r2SCAN+rVV10 predicts that the reaction Al-O + H2O → Al-OH + H-O of one molecule with one Al-O bond in glassy Al2O3 (attack on the Al of an AlO4 unit at one 1.72 Å bond chosen for a low saddle point, leaving O shared by 3 Al at 127° and 148° to that bond) (remark: a learned potential made the glass; other bonds change too; includes a lasting rearrangement of the glass) has a zero-point shift in the energy of the molecular precursor state at the bond (free gas and empty glass as reference) of 0.12 eV. r2SCAN+rVV10 gives the reaction Si-O + HBr → Si-Br + H-O of one molecule with one Si-O bond in porous carbon-doped oxide (SiCOH) with a methyl-to-silicon ratio of 2:3 (Si27C18O45H54 supercell) (a single typical 1.61 Å bond between the attacked Si (bound to 4 O) and the leaving O (bound to 2 Si, bond angle 143°)) (remark: the glass is a bond-switching model) a zero-point shift in the energy of the molecular precursor state at the bond (free gas and empty glass as reference) of 0.04 eV and a ZPE correction to the reaction energy (from the gas-phase molecule and pristine glass) of 0.13 eV. r2SCAN+rVV10 predicts that the reaction Si-O + HCl → Si-Cl + H-O of one molecule with one Si-O bond in organosilicate glass (SiCOH) with one methyl group to three Si (modelled as Si30C10O55H30) (at one 1.63 Å bond picked as typical, with the attacked Si bonded to 3 O and 1 C, and the leaving O to 2 Si at an angle of 144° to the bond) (remark: the glass is a bond-switching model) has a zero-point shift in the energy of the molecular precursor state at the bond (free gas and empty glass as reference) of 0.06 eV and a ZPE correction to the reaction energy (from the gas-phase molecule and pristine glass) of 0.14 eV. r2SCAN+rVV10 gives the reaction Si-O + NH3 → Si-NH2 + H-O of one molecule with one Si-O bond in amorphous SiO2 (at one 1.61 Å bond picked as typical, with the attacked Si bonded to 4 O, and the leaving O to 2 Si at an angle of 158° to the bond) (remark: a learned potential made the glass; other bonds change too) a zero-point shift in the energy of the molecular precursor state at the bond (free gas and empty glass as reference) of 0.16 eV. r2SCAN+rVV10 gives the reaction Si-Si + HF → Si-F + H-Si of one molecule with one Si-Si bond in H12Si108 model of a-Si:H with 10% H (at one 2.49 Å bond selected for its low-energy transition state, attacked Si coordinated to 4 Si, leaving Si to 4 Si at 82°, 111° and 132° to that bond) (remark: a learned potential made the glass; some cells of the glass have a lower form) a zero-point shift in the energy of the molecular precursor state at the bond (free gas and empty glass as reference) of 0.03 eV and a ZPE correction to the reaction energy (from the gas-phase molecule and pristine glass) of 0.02 eV. r2SCAN+rVV10 predicts that the reaction Si-N + HCl → Si-Cl + H-N of one molecule with one Si-N bond in a-SiCN:H with 39 at.% H (modeled as Si36N22C28H54) (at one 1.79 Å bond picked for a low product and as typical, with the attacked Si bonded to 4 N, and the leaving N to 3 Si at angles of 112° and 127° to the bond) (remark: the glass is a bond-switching model) has a zero-point shift in the energy of the molecular precursor state at the bond (free gas and empty glass as reference) of 0.02 eV and a ZPE correction to the reaction energy (from the gas-phase molecule and pristine glass) of 0.16 eV. r2SCAN+rVV10 gives the reaction La-O + H2O → La-OH + H-O of one molecule with one La-O bond in amorphous LaAlO3 (at one 2.5 Å bond picked for a low transition state, with the attacked La bonded to 6 O, and the leaving O to 1 Al and 3 La at angles of 91°, 111° and 141° to the bond) (remark: a learned potential made the glass; other bonds change too) a zero-point shift in the energy of the molecular precursor state at the bond (free gas and empty glass as reference) of 0.07 eV. r2SCAN+rVV10 predicts that the reaction Si-N + H2 → Si-H + H-N of one molecule with one Si-N bond in amorphous Si3N4 (at one 1.74 Å bond picked as typical, with the attacked Si bonded to 4 N, and the leaving N to 3 Si at angles of 109° and 130° to the bond) (remark: a learned potential made the glass) has a zero-point shift in the energy of the molecular precursor state at the bond (free gas and empty glass as reference) of 0.18 eV. r2SCAN+rVV10 gives the reaction Si-O + HCl → Si-Cl + H-O of one molecule with one Si-O bond in OSG (SiCOH) with a Si-CH2-Si to Si-O-Si ratio of 1:3 (Si32C16O48H32 cell) (cleavage of one 1.63 Å bond chosen for a low-lying product, between an attacked Si bonded to 3 O and 1 C and a leaving O bridging 2 Si at an angle of 148°) (remark: the glass is a bond-switching model) a zero-point shift in the energy of the molecular precursor state at the bond (free gas and empty glass as reference) of 0.06 eV and a ZPE correction to the reaction energy (from the gas-phase molecule and pristine glass) of 0.14 eV. r2SCAN+rVV10 gives the reaction Si-O + NH3 → Si-NH2 + H-O of one molecule with one Si-O bond in amorphous MgSiO3 (at one 1.56 Å bond picked for a low transition state and for a low product, with the attacked Si bonded to 4 O, and the leaving O to 1 Si and 1 Mg at an angle of 135° to the bond) (remark: a learned potential made the glass; other bonds change too) a zero-point shift in the energy of the molecular precursor state at the bond (free gas and empty glass as reference) of 0.13 eV. r2SCAN+rVV10 gives the reaction Ge-S + H2O → Ge-OH + H-S of one molecule with one Ge-S bond in glassy GeS2 (a single typical 2.23 Å bond between the attacked Ge (bound to 4 S) and the leaving S (bound to 2 Ge, bond angle 109°)) (remark: a learned potential made the glass; other bonds change too) a zero-point shift in the energy of the molecular precursor state at the bond (free gas and empty glass as reference) of 0.09 eV. r2SCAN+rVV10 predicts that the reaction P-O + NH3 → P-NH2 + H-O of one molecule with one P-O bond in PSG with a cation fraction P/(P + Si) of 1/9 (model Si32P4O74) (one 1.58 Å bond screened for low product energy, nearest neighbours 4 O for the attacked P and 1 P plus 1 Si for the leaving O, whose bond angle is 147°) (remark: the glass is a bond-switching model; other bonds change too) has a zero-point shift in the energy of the molecular precursor state at the bond (free gas and empty glass as reference) of 0.18 eV. r2SCAN+rVV10 predicts that the reaction Si-F + H2O → Si-OH + HF of one molecule with one Si-F bond in fluorinated silicate glass (SiOF) containing 7 at.% F (Si36F8O68 cell) (attack at Si bearing 1 F and 3 O, leaving F attached to 1 Si, at one 1.58 Å bond selected for a low-energy TS) (remark: the glass is a bond-switching model) has a zero-point shift in the energy of the molecular precursor state at the bond (free gas and empty glass as reference) of 0.13 eV, a ΔZPE‡ relative to the separated gas molecule and glass host of 0.03 eV and a ΔE_ZPE for the reaction of the free gas with the empty glass, with the by-product removed to the gas phase of 0.00 eV. r2SCAN+rVV10 predicts that the reaction Si-O + H2O → Si-OH + H-O of one molecule with one Si-O bond in amorphous CaMgSi2O6 (at one 1.91 Å bond picked for a low product, with the attacked Si bonded to 5 O, and the leaving O to 2 Si and 1 Mg at angles of 93° and 138° to the bond) (remark: a learned potential made the glass; other bonds change too) has a zero-point shift in the energy of the molecular precursor state at the bond (free gas and empty glass as reference) of 0.13 eV and a ZPE correction to the reaction energy (from the gas-phase molecule and pristine glass) of 0.09 eV. r2SCAN+rVV10 predicts that the reaction B-O + NH3 → B-NH2 + H-O of one molecule with one B-O bond in BPSG with an atomic ratio B:P:Si = 3:2:14 (modeled as Si28B6P4O75) (for one 1.38 Å B–O bond chosen for a low-energy transition state, attacked B bonded to 3 O, leaving O bonded to 1 B and 1 P with a bond angle of 140°) (remark: the glass is a bond-switching model) has a zero-point shift in the energy of the molecular precursor state at the bond (free gas and empty glass as reference) of 0.16 eV. r2SCAN+rVV10 gives the reaction Si-CH3 + HF → Si-F + CH4 of one molecule with one Si-CH3 bond in hydrogenated amorphous silicon carbide (SiC:H) with 42% H (modelled as Si40C44H60) (at one 1.85 Å bond picked for a low transition state, with the attacked Si bonded to 4 C, and the leaving C to 3 H and 1 Si at angles of 105°, 111° and 116° to the bond) (remark: the glass is a bond-switching model) a zero-point shift in the energy of the molecular precursor state at the bond (free gas and empty glass as reference) of 0.05 eV, a ΔZPE‡ relative to the separated gas molecule and glass host of -0.03 eV and a ΔE_ZPE for the reaction of the free gas with the empty glass, with the by-product removed to the gas phase of 0.02 eV. r2SCAN+rVV10 predicts that the reaction Si-N + NH3 → Si-NH2 + H-N of one molecule with one Si-N bond in glassy Hf2Si2O5N2 (at one 1.78 Å bond picked for a low transition state and for a low product, with the attacked Si bonded to 3 O and 1 N, and the leaving N to 3 Si at angles of 116° and 120° to the bond) (remark: a learned potential made the glass) has a zero-point shift in the energy of the molecular precursor state at the bond (free gas and empty glass as reference) of 0.18 eV. r2SCAN+rVV10 gives the reaction Si-N + H2 → Si-H + H-N of one molecule with one Si-N bond in a-SiOCN containing 11 at.% H (Si40O40N18C10H14 cell) (for one 1.75 Å bond chosen to give a low-energy product, with 2 O plus 2 N around the Si under attack and 3 Si around the leaving N, at 125° and 126° to the bond) (remark: the glass is a bond-switching model) a zero-point shift in the energy of the molecular precursor state at the bond (free gas and empty glass as reference) of 0.03 eV, a ΔZPE‡ relative to the separated gas molecule and glass host of 0.12 eV and a ZPE correction to the reaction energy (from the gas-phase molecule and pristine glass) of 0.26 eV. r2SCAN+rVV10 predicts that the reaction Ti-O + NH3 → Ti-NH2 + H-O of one molecule with one Ti-O bond in glassy TiO2 (attack at the Ti of one TiO5 unit, 1.79 Å bond picked for low final-state energy, leaving O shared by 2 Ti with a bridging angle of 138°) (remark: a learned potential made the glass; other bonds change too) has a zero-point shift in the energy of the molecular precursor state at the bond (free gas and empty glass as reference) of 0.14 eV. r2SCAN+rVV10 gives the reaction Si-CH3 + NH3 → Si-NH2 + CH4 of one molecule with one Si-CH3 bond in carbon-doped oxide (SiCOH) with one CH3 per Si (amorphous Si22C22O33H66 model) (a single 1.84 Å bond, picked for its low TS energy, between the attacked Si (bound to 3 O, 1 C) and the leaving C (bound to 3 H, 1 Si, angles to the bond 111°, 111°, 112°)) (remark: the glass is a bond-switching model) a zero-point shift in the energy of the molecular precursor state at the bond (free gas and empty glass as reference) of 0.06 eV, a ΔZPE‡ relative to the separated gas molecule and glass host of -0.06 eV and a ΔE_ZPE for the reaction of the free gas with the empty glass, with the by-product removed to the gas phase of 0.01 eV. r2SCAN+rVV10 gives the reaction Si-Si + H2O → Si-OH + H-Si of one molecule with one Si-Si bond in amorphous SiO_x (x = 1.5) in a supercell of composition Si44O66 (at one 2.41 Å bond picked for a low transition state, with the attacked Si bonded to 2 O and 2 Si, and the leaving Si to 4 Si at angles of 97°, 118° and 121° to the bond) (remark: the glass is a bond-switching model) a zero-point shift in the energy of the molecular precursor state at the bond (free gas and empty glass as reference) of 0.11 eV, a ΔZPE‡ relative to the separated gas molecule and glass host of -0.03 eV and a ZPE correction to the reaction energy (from the gas-phase molecule and pristine glass) of 0.04 eV.